At the RS-DDH level, CdSe3Zn2 in Cmc2_1, No. 36 shows a calculated Eg (direct) of 2.129 eV.

According to HSE06, HgPb3Te4 in R-3m, No. 166 has a calculated Eg (direct) of 1.070 eV.

According to HSE12s, Cd4CsO2Rb3Se4 in P1, No. 1 has a calculated Eg (direct) of 2.520 eV.

At the HSE06 level, Al5AsGa3Sb7 in R3m, No. 160 shows a calculated Eg (direct) of 0.808 eV.

According to PBEsol, ordered Ba0.75Ca0.25O in Cmmm, No. 65 has a calculated Eg (direct) of 1.687 eV.

At the r²SCAN level, Au2HfK2Te4 in C222, No. 21 shows a calculated Eg (direct) of 1.097 eV.

At the HSEsol level, MoS7TeW3 in P3m1, No. 156 shows a calculated Eg (direct) of 1.321 eV.

At the r²SCAN level, CuScSe3Zn in Cm, No. 8 shows a calculated Eg (direct) of 1.144 eV.

According to HSE06@PBE, lithium lutetium fluoride in P2/c, No. 13 has a calculated Eg (direct) of 10.08 eV. In the lab, LiLuF4 (scheelite, I41/a) shows a band gap of 10.4 eV (single crystal).

According to LDA, Mg3Se2Te in Immm, No. 71 (+2% biaxial (010) strain at constant perpendicular cell length) has a calculated Eg (direct) of 0.647 eV.

According to PBEsol, MgZnMo2O8 in P2 (+2.25% shear strain between [010] and [001]) has a calculated Eg (direct) of 2.413 eV.

At the rMS-RPBEl level, InAl4BP6 in Cm shows a calculated Eg (direct) of 1.095 eV.